{"compound": "Tl2BaCeCl8", "space_group": "#47", "method": "r2SCAN+rVV10 shifted to the HSE06 gap", "static refractive index n(0)": 2.23, "electronic dielectric constant": 4.99, "refractive index at a wavelength of 589 nm": 1.90, "optical birefringence (λ → ∞)": 0.162, "birefringence at 589 nm": 0.405, "E_onset (direct absorption, α = 1/μm) [eV]": 1.12}
{"compound": "ZrNb4S8", "space_group": "P63/mmc", "method": "r²SCAN", "Zr 4d PDOS at E_F (states/eV/Zr atom)": 0.40, "Nb 4d PDOS at E_F (states/eV/Nb atom)": 0.041, "S 3p PDOS at E_F (states/eV/S atom)": 0.006}
{"compound": "K2Be2AmF8", "space_group": "#166", "method": "r²SCAN", "E_above_hull [meV per atom]": 0.0, "E_coh [eV atom⁻¹]": 4.92, "mass per unit volume [g/cm³]": 4.72, "heat of formation with spin-orbit effects included [eV atom⁻¹]": -3.462}
{"compound": "FeSc4Br5", "space_group": "P42/nnm", "method": "r2SCAN+rVV10", "volume per atom [Å³ per atom]": 24.0}
{"compound": "Ca2MgPt2", "space_group": "#15", "method": "r²SCAN", "Ca 3d PDOS at E_F (states/eV/Ca atom)": 0.26, "Pt 5d PDOS at E_F (states/eV/Pt atom)": 0.13}
{"compound": "LaRuO4F", "space_group": "#12", "method": "r²SCAN", "m_e* [m0]": 16.00}
{"compound": "BaCu2F8", "space_group": "#2", "method": "r²SCAN", "first-neighbor distance r(Cu–F) [Å]": 1.83, "first-neighbor distance r(Ba–F) [Å]": 2.63}
{"compound": "Li2Cu2O(SO4)2", "space_group": "#77", "method": "HSE06", "magnitude of the largest Cu magnetic moment within atomic spheres [Bohr magnetons]": 0.74}
{"compound": "Ta8WMo2", "space_group": "#12", "method": "r²SCAN", "density of states at the Fermi level with spin-orbit coupling [per eV per atom]": 0.85}
{"compound": "K3PaSi2O8", "space_group": "#164", "method": "r²SCAN", "ΔE_f [eV atom⁻¹]": -2.92}
{"compound": "K4NpTa3O12", "space_group": "#229", "method": "r²SCAN", "Np magnetic moment [Bohr magnetons]": 1.76}
{"compound": "Zr4Ir", "space_group": "#87", "method": "r²SCAN", "ΔE_f [eV atom⁻¹]": -0.40}